harmonic transition-state theory on RPBE//rev-vdW-DF2 predicts that the reaction Ni(CH2CHCH2)(Cp)* → Ni(CH2CHCH)(Cp)* + H* on Si-terminated NiSi2(111) precovered with 5.2 CH2CHCH2 per nm² (A = 1.15 nm²) (remark: the layer has a lower arrangement that the search missed; the surface itself rearranges; counts from the reactant's rearranged layer; the top may be too high, as its layer is in a higher form than the reactant's; the search may have missed a lower arrangement of the layer; may be too fast, as any rise to the separated fragments isn't counted) has a decadic logarithm of the reactive sticking coefficient at 300 °C in the absence of blocking by the layer of -33.3.
PBEsol predicts that a single Si adatom on Mg(0001) (remark: the same calculation in r2SCAN+rVV10 missed its lab check on barriers) has a lowest hopping diffusion barrier of 0.154 eV and an Ea (exchange mechanism, adatom with surface atom) of 0.231 eV.
HSE06 on r2SCAN geometries predicts that an O atom (bonded to 4 In; 2.86 Å from the defect) at interstitial H (charge +1; as a hydroxyl; nearest metals Zn at 2.2 Å, In at 2.6 Å, In at 2.7 Å, In at 2.7 Å and In at 2.9 Å) in In-Zn-O in the amorphous phase (In:Zn at. ratio 1:1) (remark: such values missed their lab check; a learned potential made the glass) has a C_Q (e²qQ/h) of ¹⁷O of -2.80 MHz.
r2SCAN gives cobalt diffusion via vacancies in niobium disilicide [P6₂22, No. 180] (occupying the Nb lattice site, associated with a missing Nb atom) (remark: not checked against measurements) a solute–vacancy binding energy (positive = attractive) of 0.27 eV.
RPBE on r2SCAN geometries predicts that lanthanum diffusion via vacancies in titanium disilicide [Cmcm, No. 63] (replacing silicon, paired with a silicon vacancy, axes a < c < b, rich limits from the pure elements or spontaneous vacancy formation, competing compounds not considered) (remark: the same calculation in r2SCAN missed its lab check; diffusion in real samples may be far faster) has an activation energy of diffusion with equilibrium vacancies, Ti-rich of -0.09 eV and an activation energy of diffusion with equilibrium vacancies, Si-rich of 0.60 eV.
HSE06 ΔSCF on r2SCAN geometries predicts that a Ga atom (with a share of the trapped electrons; neighbours O at 1.83, 1.94 and 1.94 Å; nearest metal Ga at 2.41 Å; 3.44 Å from the defect) at interstitial H (charge -1; as a hydroxyl; nearest metals Ga at 2.3 Å, Zn at 2.6 Å, Zn at 2.7 Å, Ga at 2.7 Å and Ga at 3.4 Å) in Ga-Zn-O in the amorphous phase (Ga:Zn at. ratio 1:5) (remark: not checked against measurements; a learned potential made the glass; metals trap two of the electrons, and in HSE06 such forms are almost never as stable as charge +1; without the cell's charged background, about 0.2 eV higher per unit of positive charge) has a Ga 2p core-level binding energy shift relative to the Ga average in the defect-free film of -0.52 eV.
finite-field PBEsol predicts that those unreacted N-H bonds that were held in place (21 per cell) around the step N-H* + HfCp(NMe2)3 → N-Hf(C5H5)(NMe2)2* + HNMe2 on β-Si₃N₄(0001) covered with NH₂ (6.0 nm⁻²) and NH (6.0 nm⁻²) (simulation cell of 1.5 nm²) (remark: not checked against measurements; each bond is taken as a local mode) has a total stretching-mode intensity IIR before the reaction step (surface-normal field) of 231 km/mol.
LAK on r2SCAN geometries gives a Ga atom (neighbours O at 1.82, 1.84, 1.86 and 1.90 Å; nearest metal Ga at 3.02 Å; 2.58 Å from the defect) at interstitial H (charge +1; as a hydroxyl; nearest metals Ga at 2.4 Å, Zn at 2.5 Å, Ga at 2.5 Å, Ga at 2.6 Å and Zn at 3.3 Å) in Ga-Zn-O in the amorphous phase (Ga:Zn at. ratio 2:1) (remark: such values missed their lab check; a learned potential made the glass) a gallium-71 quadrupolar coupling C_Q of 20.9 MHz and a ηQ of 0.68.
HISS gives H at an interstitial site in amorphous In-Sn oxide (In:Sn = 5:1 at. ratio) (155-atom model no. 1, EF = E_CBM, chemical potential from ½H₂) (remark: a learned potential made the glass; the activation energy is too high, to judge by measurements on In-Ga-Zn oxides) an E_form,min + E_mig (long-range), charge +1 of 0.14 eV.
r2SCAN+rVV10 predicts that an isolated In adatom at the A step of stepped Zn(0001) (square microfacet) (remark: this method missed its lab check on metal adatoms) has an adsorption energy at the step foot, relative to the free atom (negative = bound) of -2.697 eV.
HSE06 on r2SCAN geometries predicts that a Ga atom (bonded to 5 O; 3.10 Å from the defect) at an O vacancy with one H 3.0 Å away (charge -1; as H on metal; the missing O was bonded to 3 Ga; the metals nearest to the vacant site are Ga at 1.4 Å, Ga at 1.7 Å, Ga at 2.2 Å, Ga at 3.5 Å and Ga at 3.5 Å) in In-Ga-O in the amorphous phase (In:Ga at. ratio 1:5) (remark: such values missed their lab check; a learned potential made the glass; metals trap two of the electrons, and in HSE06 such forms are almost never as stable as charge +1; includes a lasting rearrangement of the glass) has a gallium-71 quadrupolar coupling C_Q of 9.4 MHz.
PBEsol predicts that perovskite SrZrO3 with 1 Zn for Zr and 2 La for Sr in 8 formula units (lowest arrangement found, stress-free, space group P1, pseudocubic axes a ≤ b ≤ c, single domain at 0 K and fixed strain) (remark: the same calculation in r2SCAN+rVV10 missed its lab check; the cell is polar, so this may be a frozen ferroelectric's response) has an orientationally averaged static dielectric constant of 34.8, a static dielectric tensor component εaa of 35.8, a static permittivity in the b direction of 33.9 and a static permittivity εc of 34.6.
BEEF-vdW on rev-vdW-DF2 geometries gives an ordered monolayer of the carboxylic acid C13H23F3O2 (R-COOH → RCOO* + ½ H2, R = 12,12,12-trifluorododecyl) on pristine (111) facet of Ni (grafting density 3.85 molecules/nm², 1 per simulation cell) (remark: not checked against measurements; uncertain by about 0.2 μB) a spin moment change Δms of the FM slab on coating of 0.1 μB per molecule.
ωB97M-V/SMD//B3LYP-D4 gives Si–O bond cleavage in Si(OSiH₃)F₂-OSiH₃ (a cluster model of SiO₂) by F⁻ in aqueous solution (etchant 1 mol dm⁻³, 1 additional explicit solvent water, associative mechanism) (remark: this method missed its lab check; with so few waters the separated reactants lie too high, so the etchant seems too reactive) a ΔE_elec of the reactant complex vs. separated reactants of -27.7 kJ/mol, an electronic energy change from the separated reactants to the first transition state (forming the Si-F bond) of -14.4 kJ/mol, an electronic energy of formation of the first intermediate (adduct) from the isolated reactants of -107.4 kJ/mol, a second-transition-state electronic energy ΔE measured from the isolated reactants (Si–O bond making) of -80.9 kJ/mol, a relative electronic energy of the second intermediate (adduct, separated reactants set to zero) of -87.5 kJ/mol and an electronic energy of TS3 (Si–O bond cleavage and H transfer) relative to separated reactants of -23.0 kJ/mol.
HSE06 gives O on N's site with added H near the interface of pseudomorphic Al0.25Ga0.75N on GaN(0001) (3.4 Å into the Al0.25Ga0.75N from interface 1, the Ga face, (0001), of GaN against Al0.25Ga0.75N) (remark: one site in one model; its depth differs with its charge) a net spin magnetic moment in charge state +2 of 0.00 μ_B.
PBEsol ΔSCF on HSE06 geometries gives an O atom (bonded to 3 Si at 1.75 to 1.85 Å; 0.1 Å from the defect's centre; 0.3 Å into the amorphous Si4O5N2 from the interface) at an N vacancy (charge +1; 0.4 Å into the amorphous Si4O5N2 from the interface) in a stack of Si₄O₅N₂ on (001) silicon (remark: atoms' shifts narrowly missed their lab check; one small model of the interface; atoms move off their sites) an O 1s chemical shift from the average binding energy in the bulk-like region of the amorphous Si₄O₅N₂ in the absence of the defect of 1.16 eV, an O 1s core-level shift in the initial-state approximation, relative to the average for atoms inside the amorphous Si₄O₅N₂ in the absence of the defect of 2.21 eV and a final-state term in ΔEB(O 1s), taking the interior mean of the defect-free amorphous Si₄O₅N₂ as zero of -1.05 eV.
PBEsol gives the solute Co on the (0001) surface of Ru [P63/mmc] (unreconstructed, with the A step (close-packed, with a square microfacet), on the vicinal (01-19) surface with terraces 10.5 Å wide on average, between A and B steps in turn, one Co per 8.1 Å of step, with Co in place of a top-layer Ru atom in the terrace's middle) (remark: converged only to about 0.04 eV) a WF shift vs. the pristine surface of 0.00 eV.
r2SCAN+rVV10//rev-vdW-DF2 predicts that the reaction O2* → 2 O* on Si-terminated ZrSi2(021) (axes c < a < b) (remark: the same calculation in rev-vdW-DF2 missed its lab check; it probably has a faster way to split; the saddle is mainly another motion than the bond's breaking) has a forward activation barrier from the adsorbed reactant of 0.10 eV and a saddle-point energy with respect to the gaseous reactant of -2.74 eV.
HSE06 gives Al-vacancy defect near the interface between Al₂O₃ and Al₀.₂₅Ga₀.₇₅N(0001) (3.4 Å deep in Al₀.₂₅Ga₀.₇₅N from interface 1, the Ga-polar (0001) face of Al₀.₂₅Ga₀.₇₅N in contact with Al₂O₃, 4-fold N coordinated) (remark: one site in one model; a metastable level; the defect moves or rebonds away from this site; a broken-symmetry spin state; this method missed its lab check; includes rebonding) a Franck–Condon (vertical) charge transition level, +2 → +1, above the Al₀.₂₅Ga₀.₇₅N valence band edge of 2.72 eV, an E(q = +1, geometry of q = +2) − E(q = +1, relaxed geometry) of 1.98 eV and a configuration coordinate displacement ΔQ for the +2/+1 transition of 10.9 amu^½ Å.
RPBE ΔSCF on r2SCAN+rVV10 geometries predicts that a surface Ir atom (bonded to H and 9 Ir; 1.2 Å below the adsorbate-free surface's top heavy atom) beside intact adsorbed SiH3(NEt2) on Ir(111) with a quarter monolayer of O adsorbed at fcc hollows in a (2×2) pattern (areal coverage of 0.98 per square nanometer) (remark: its lab check passed, but had no case like this; at best metastable, as a reacted form is lower) has an EB(Ir 4f7/2) (EF = 0, calibrated to one experimental line) of 60.31 eV and a ΔBE(Ir 4f7/2) vs. the substrate peak of -0.49 eV.
r2SCAN+rVV10 predicts that a C atom (bonded to N and 3 C) of intact adsorbed tBuNH2 on pristine molybdenum (110) substrate (areal coverage of 0.89 per square nanometer) has a bonded C–N distance of 1.50 Å, a lower end of the C–C bond-length range of 1.52 Å, a largest bonded C–C distance of 1.53 Å and a vertical distance above the highest heavy atom of the adsorbate-free surface of 3.5 Å.
LDA + Kubo-Greenwood on PBEsol geometries gives vacancies created by randomly removing Cu atoms in Al₃Cu₂ [P3̄m1, No. 164] (Cu-site fraction 15%, overall site fraction 6.0/100, no phonons, direction-averaged) a residual electrical resistivity of 17.0 uOhm cm and a residual electrical resistivity normalized by defect concentration of 2.8 μΩ cm per % of sites.
ωB97X-D3(BJ) predicts that the reactant complex of the gas-phase ligand exchange SiH(CH3)2(N(CH3)2) + BH3 → SiH2(CH3)(N(CH3)2) + BH2CH3 (total electron spin 0) has a silicon–carbon distance for the bond that the reaction cleaves of 1.85 Å, a MBO of the Si–C bond that breaks in the reaction of 1.17, a boron–hydrogen distance for the bond that the reaction cleaves of 1.22 Å, a MBO of the B–H bond that breaks in the reaction of 0.94, a Si–H distance (bond formed in the reaction) of 2.87 Å and a Mayer bond order of the Si–H bond formed in the reaction of 0.00.
rev-vdW-DF2 gives a single Cl atom bound to the Al/Ni-terminated NiAl(110) slab already carrying 22.4 extra Ni adatoms per nm² (A = 0.94 nm²) (remark: this method missed its lab check on clean surfaces; the surface itself rearranges; the layer rearranges into a lower form than its reference) an adsorbate binding energy (negative = attractive) of -3.76 eV and a change in adsorption energy relative to the clean surface (positive = weaker binding) of -0.44 eV.
r2SCAN with a full core hole predicts that an O atom (neighbours Ga at 1.81 Å (which has 4 O), Ga at 1.83 Å (4 O), Zn at 2.04 Å (4 O); 2.28 Å from the defect) at an O vacancy (charge +2; the missing O was bonded to 1 Ga and 3 Zn; nearest metals Zn at 2.0 Å, Zn at 2.3 Å, Zn at 2.5 Å, Ga at 3.2 Å and Ga at 3.2 Å) in Ga-Zn-O in the amorphous phase (Ga:Zn at. ratio 1:1) (convolved with a 1 eV broadening function, energies calibrated on the observed peak of ZnO) (remark: such values missed their lab check; a learned potential made the glass; includes a lasting rearrangement of the glass) has an O K-edge absorption onset at a cross section of 0.25 Mb of 532.27 eV, an E_centroid (O K-edge XAS, 528–548 eV) of 538.91 eV, a location of the 1st of 5 maxima in the O K-edge absorption cross-section of 533.8 eV, a photon energy of O K-edge absorption peak 2 of 5 of 536.2 eV, a position of the 3rd of 5 oxygen K-edge X-ray absorption peaks of 538.6 eV and an energy position of peak 4 of 5 in the O K-edge X-ray absorption near-edge structure of 540.7 eV.
r2SCAN+rVV10//rev-vdW-DF2 gives the reaction H2* → 2 H* on Al-terminated γ-TiAl(110) precovered with 4.4 N(CH3)2 per nm² (1.37 nm² cell) (remark: the same calculation in rev-vdW-DF2 missed its lab check on clean surfaces' barriers; the saddle is mainly another motion than the bond's breaking; the slab's lower magnetic state isn't used) a forward activation barrier from the adsorbed reactant of 0.58 eV, a reverse barrier height, Eb,rev, from products at infinite separation on the surface of 2.30 eV and a saddle-point energy with respect to the gaseous reactant of 0.51 eV.
r2SCAN predicts that Ir migration by the interstitial mechanism in Ta2N [P-31m] (remark: not checked against measurements; a lower, disordered structure isn't counted) has an in-plane migration barrier, (001) plane of 1.20 eV, an Em (3D) of 1.98 eV and a solution energy at the highest saddle point, relative to bulk Ir of 7.66 eV.
PBEsol predicts that randomly placed Ag atoms on Ni sites in NiSi [Pnma] (12.0 per 100 lattice sites, or 24% of the Ni sites) has a N(EF) of 0.35 states/(eV atom).
LAK on r2SCAN geometries gives an O atom (bonded to 1 In and 2 Zn; 2.54 Å from the defect) at interstitial H (charge -1; as H on metal; nearest metals In at 1.8 Å, Zn at 1.8 Å, Zn at 2.8 Å, Zn at 2.9 Å and Zn at 3.0 Å) in In-Zn-O in the amorphous phase (In:Zn at. ratio 1:5) (remark: such values missed their lab check; a learned potential made the glass; usually not the lowest form at this charge) a C_Q (e²qQ/h) of ¹⁷O of 2.76 MHz.
r2SCAN-D4/SMD//B3LYP-D4 gives the oxidation of the Si–Ge bond in SiGe (modeled by the cluster Si(GeH₃)₂(OH)-GeH₃) by H₂O₂ combined with HF in aqueous solution (extra explicit H2O: 3, etchant: 1 M and preassociated, oxidation: multistep) (remark: this method missed its lab check) a reactant-complex free energy at 25 °C, referenced to the free reactants of 14.8 kJ/mol, a free energy of activation from the separated reactants to the first transition state at 25 °C (Si–O bond formation with 2 hydrogen transfers) of 80.0 kJ/mol, a ΔGIM relative to the sum of the isolated reactants (adduct intermediate, T = 25 °C) of 46.9 kJ/mol and a relative free energy of the product complex (PC) at 25 °C, with the sum of the isolated reactants set to zero of -431.4 kJ/mol.
HSE06 on r2SCAN geometries gives an O atom (bonded to 4 In; 3.45 Å from the defect) at interstitial H (charge +1; as a hydroxyl; nearest metals In at 2.5 Å, In at 2.6 Å, In at 2.7 Å, Ga at 2.8 Å and Ga at 2.8 Å) in In-Ga-O in the amorphous phase (In:Ga at. ratio 1:1) (remark: such values missed their lab check; a learned potential made the glass; includes a lasting rearrangement of the glass; the sign means little, as η is near 1) a C_Q (e²qQ/h) of ¹⁷O of -2.98 MHz.
PBEsol on HSE06 geometries gives Mo on In's site next to interstitial O in bixbyite In2O3 [Ia-3] (charge 0, spin 1/2, on the In site with 6 O at a mean 2.19 Å, about C1 symmetry, nucleus: In with 6 O at 2.12 to 2.22 Å, 3.32 Å from the atom with the most spin) (remark: the isotropic part lacks core polarization) a Fermi contact hyperfine parameter a of ¹¹⁵In of 117 MHz and an axial hyperfine parameter b for indium-115 (with A∥ = a + 2b) of 1.91 MHz.